Calculated properties

Ti on Ga's site with added H (charge +2; 2.7 Å into the amorphous InGa3Zn2O8 from the interface; nearest its centre are O at 1.1 Å, H at 1.4 Å and Ti at 1.4 Å) in a stack of non-crystalline HfO$_2$ layer over a non-crystalline InGa$_3$Zn$_2$O$_8$ underlayer was studied in PBEsol on HSE06 geometries (remark: atoms' shifts narrowly missed their lab check; one small model of the interface; includes a wider rearrangement of the stack), where its initial-state Ga 2p core-electron binding energy shift (ΔCEBE) induced by the defect on one atom lying 2.8 Å from its centre, the lower in value of 2 classes at that radius equals -0.01 eV, its initial-state contribution to the defect-induced Ga 2p binding-energy shift ΔE$_B$ of an individual atom 2.8 Å from the defect center (algebraically higher of 2 distinct shifts at that distance) equals 0.26 eV, its initial-state O 1s core-electron binding energy shift (ΔCEBE) induced by the defect on one atom lying 2.8 Å from its centre, the lower in value of 2 classes at that radius equals -0.01 eV, its initial-state contribution to the defect-induced O 1s binding-energy shift ΔE$_B$ of an individual atom 2.8 Å from the defect center (algebraically higher of 2 distinct shifts at that distance) equals 0.25 eV, its initial-state shift in the 4f binding energy of one hafnium atom caused by the defect centered 2.8 Å away equals 0.26 eV and its initial-state shift in the 1s binding energy of one oxygen atom caused by the defect centered 3.1 Å away equals -0.21 eV.